| Crystal | Case | Functional | Remark | Result |
|---|---|---|---|---|
| first transition state in the aqueous cleavage of the Ge-H bond of Ge(OH)3-H by water | 3 further explicit waters, in pure water, associative path; at this point: Ge-O forms and 2 H transfers | ωB97M-V/SMD//B3LYP-D4 | - | Wiberg bond index of the Ge–H bond to the leaving group 0.86; intrinsic atomic orbital (IAO) charge on the Ge center 1.45 e; IAO atomic charge on the departing H atom -0.14 e; Wiberg index for the partially formed Ge-O bond 0.48 |
| gaseous NbF4(hmds) | hmds: bis(trimethylsilyl)amido | PBE0-D3(BJ) | - | dipole moment of the molecule, μ 4.87 D; energy of the highest occupied molecular orbital -8.13 eV; calculated HOMO–LUMO gap 6.00 eV; ZPE 627.9 kJ/mol; S°(298 K) 635 J/(mol K); strongest IR band position (harmonic) 870 cm⁻¹ |
| aqueous Ga–N cleavage intermediate of GaCl2(H2O)-NH2 (cluster model for GaN) with HCl as the attacking reagent | 3 further explicit waters, etchant at 1 mol/L, its parts already together, a path on which the metal first binds the new group; at this point: with the bond whole and a new group other than water on the metal | ωB97M-V/SMD//B3LYP-D4 | - | Wiberg bond index of the Ga–N bond to the leaving group 0.51; intrinsic atomic orbital (IAO) charge on the Ga center 0.91 e; IAO atomic charge on the departing N atom -0.79 e |
| clean InN(0001)-(2×2) surface with In adatoms | neutral Ga atom on In's site, 1.30 nm² slab cell | RPBE//r2SCAN+rVV10 | r2SCAN+rVV10 missed its lab check; its electronic state is in doubt | segregation energy from the fifth atomic layer to an adatom's place (negative if favourable) 1.03 eV; segregation energy from the fifth atomic layer to the top atomic layer (a threefold site) (negative if favourable) -0.05 eV; segregation energy, E(atomic layer 3) − E(atomic layer 5) 0.02 eV |
| amorphous fluorinated silicon oxide (SiOF) with 7 at.% fluorine (simulation cell Si36F8O68) | reaction Si-O + NH3 → Si-NH2 + H-O of one molecule with one Si-O bond, at one typical 1.62 Å bond of the attacked SiO4 unit, leaving O shared by 2 Si with a bond angle of 150°, transition-state values | r2SCAN+rVV10 | the glass is a bond-switching model | Bader effective charge of the Si being attacked 3.23 e; Bader charge of the leaving oxygen -1.53 e; net Bader charge on the reacting molecule's N -1.54 e; QTAIM charge of the transferred H atom 0.57 e |
| gas-phase dissociative ionization e⁻ + AlMe(NEt2) → AlMe⁺ + NEt2 + 2 e⁻ | - | B2GP-PLYP-D3(BJ)//ωB97X-D3(BJ) | not checked against measurements | thermodynamic threshold (T = 0 K) 10.07 eV |
| CFClBr⁻ formation by electron attachment to gas-phase CFCl2Br with loss of a neutral chlorine atom | - | r2SCAN-D4//ωB97X-D3(BJ) | not checked against measurements | thermodynamic threshold (T = 0 K) 0.91 eV |
| Ru(0001), with a quarter layer of O in hcp hollows (2×2) | F atom (bonded to Ru of the surface) of intact adsorbed ClF3, coverage 0.99 per nm² | RPBE ΔSCF on r2SCAN+rVV10 geometries | not checked against measurements; partly dissociated, with a bond stretched by over 18%; at best metastable, as a reacted form is lower | F 1s XPS chemical shift from F in the 1.71 Å F–Cl bond of gas-phase ClF3 (work function of the adsorbate-free surface added) -4.59 eV |
| reaction Sb(NH2)(g) + e⁻ → Sb(g) + NH2⁺(g) + 2e⁻ | - | CCSD(T)//ωB97X-D3(BJ) | not checked against measurements; a ground state's spin is unsure | thermodynamic threshold (T = 0 K) 13.38 eV |
| HfF4(100) with a single HfF4 unit added | ligand transfer F* + TiCl4 → Cl* + TiFCl3, which hands Cl to the added Hf atom (originally bonded to 6 F), lateral cell area of 1.52 nm² | transition-state theory on rev-vdW-DF2//r2SCAN+rVV10 | r2SCAN+rVV10 missed its lab check on barriers; a higher saddle may lie on the way; the products lie above the transition state | log10 of the rate in s⁻¹ at which a free site reacts over the barrier with the gas at 1 Torr, 350 °C 3.9; log10(k/s⁻¹) from the adsorbed state at 150 °C 11.4; log10(k/s⁻¹) from the adsorbed state at 250 °C 11.6; log10(k/s⁻¹) from the adsorbed state at 350 °C 11.8 |
| Ta(NH2)F* → Ta(NH2)* + F* on the N-terminated ε-TaN(10-11) surface | - | optB88-vdW//rev-vdW-DF2 | this method puts whole depositions too far uphill | ΔE_r (each adsorbed species calculated separately) 0.36 eV |
| beta-silicon carbide | substitutional K impurity at the C site (K_{C}) | r²SCAN | this charge state isn't settled | d_min(K–Si), q = +1 2.66 Å; off-centre displacement of the K atom at charge +1 0.03 Å |
| pristine Si(001)(2×1) | band of the antisymmetric B-H stretch of BH2 bonded to Ge (one mode per cell) at the reacting site after the step BH3(g) → BH2* + H* (at neighbouring atoms of two dimers in one row (bare Si and bare Ge)), lateral cell size 2.4 nm² | r2SCAN+rVV10 | the product may have lower forms | harmonic frequency ω 2688 cm⁻¹; fundamental frequency in the Morse oscillator model 2589 cm⁻¹; harmonic wavenumber with deuterium substituted for hydrogen 2013 cm⁻¹ |
| tin-doped tetragonal-phase HfO2 (P42/nmc), doping level 6.25% of cation sites | in-plane lattice fixed to the polar phase's (111) plane at 0% biaxial strain, most stable orientation of this phase, one Hf30Sn2O64 special quasirandom structure | r²SCAN | not checked against measurements; the tetragonal cell is distorted, and is tetragonal only on average | shortest lattice parameter of the pseudocubic cell 5.070 Å; intermediate axis length of the pseudocubic unit cell 5.077 Å; longest pseudocubic lattice parameter 5.235 Å |
| model native oxide of Cu: Cu2O(100), bridging OH coverage 5.6 per nm² | HfCl4 adsorbed on a full inhibitor layer of (dimethylamino)trimethylsilane (bound by SiMe3(NMe2) + H* → SiC3H9* + C2H7N; 2.8 per nm²), 1.43 nm² periodic slab, gas held at 10 Pa | transition-state theory on rev-vdW-DF2//r2SCAN+rVV10 | not checked against measurements; with estimated vibrations | base-10 logarithm of the equilibrium fractional coverage of the intact adsorbate at 250 °C, without reactions -10.3 |
| gaseous SnF2Br | name: bromodifluorotin | ωB97X-D3(BJ) | - | Sn–F distance (center to ligand) 1.914 Å; d(Sn–Br) 2.455 Å; Br–Sn–F angle 108 deg; angle between two Sn–F bonds 103 deg |